DFT results

crystal & system & method & remark & intrinsic switching field from the maximum slope of the energy path, forward [MV/cm] & intrinsic coercive field for backward switching, from the steepest slope of the energy path [MV/cm] \\
\hline
Ba- and Ta-codoped o-Hf₀.₅Zr₀.₅O₂ (Pca2₁), Ba at 3.12% and Ta at 6.25% of the cation sublattice & stress-free, one quasi-random Zr15Hf14Ta2BaO64 cell, uniform polarization reversal with oxygen crossing the cation planes, through Pbcm & r2SCAN+rVV10 & this method missed its lab check; real films switch at far lower fields & 15.5 & 16.0 \\